RbPuSnBr6 in P1 was studied in HSE, where its calculated least direct gap equals 3.25 eV.

Within HSE, CaGd4O7 in P-1 is found to have a calculated least direct gap of 5.32 eV.

Tl2CoMnCl6 in P-1 was studied in r2SCAN+U, where its calculated least direct gap equals 3.08 eV and its calculated band gap with spin-orbit coupling equals 3.02 eV.

Within HSE, Rb4NiAs2 in R-3m is found to have a calculated least direct gap of 1.81 eV.

Within GW (G0W0@r2SCAN), AgSO3F in P2_1 is found to have a calculated least direct gap of 5.94 eV, a quasiparticle weight at valence top of 0.81, a quasiparticle weight at conduction bottom of 0.86, a calculated band gap with spin-orbit coupling of 5.70 eV and a calculated least direct gap with spin-orbit coupling of 5.89 eV.

ScV3O9 in C2/c was studied in GW (G0W0@r2SCAN), where its calculated least direct gap equals 4.79 eV, its quasiparticle weight at valence top equals 0.72 and its quasiparticle weight at conduction bottom equals 0.73.

Within GW (G0W0@r2SCAN), BiMoO4F in C2/m is found to have a calculated least direct gap of 5.66 eV, a quasiparticle weight at valence top of 0.77, a quasiparticle weight at conduction bottom of 0.79, a calculated band gap with spin-orbit coupling of 5.30 eV and a calculated least direct gap with spin-orbit coupling of 5.42 eV.

Within HSE, C2H8N2 in P21/c is found to have a calculated least direct gap of 6.27 eV and a calculated band gap with spin-orbit coupling of 6.01 eV.

Within HSE, K3Ca2OsO6 in C2/m is found to have a calculated least direct gap of 3.00 eV.

Within HSE, BaSrAsH in P6_3mc is found to have a calculated least direct gap of 2.65 eV and a calculated band gap with spin-orbit coupling of 2.41 eV.

Within HSE, Ag2MnSnSe4 in Pmn2_1 is found to have a calculated least direct gap of 1.13 eV and a calculated band gap with spin-orbit coupling of 1.10 eV.

CsRb2Ga3F12 in R-3m was studied in HSE, where its calculated least direct gap equals 7.63 eV and its calculated band gap with spin-orbit coupling equals 7.56 eV.

Fr3UBr6 in P2_1/c was studied in r2SCAN+U, where its calculated least direct gap equals 2.28 eV and its calculated band gap with spin-orbit coupling equals 2.02 eV.

VO(AsO4) in Pna2_1 was studied in HSE, where its calculated least direct gap equals 3.35 eV and its calculated band gap with spin-orbit coupling equals 3.31 eV.

Rb2MnBr2Cl2 in Immm was studied in HSE, where its calculated least direct gap equals 4.94 eV.

PbGaPuO5 in C2/c was studied in HSE, where its calculated least direct gap equals 2.28 eV.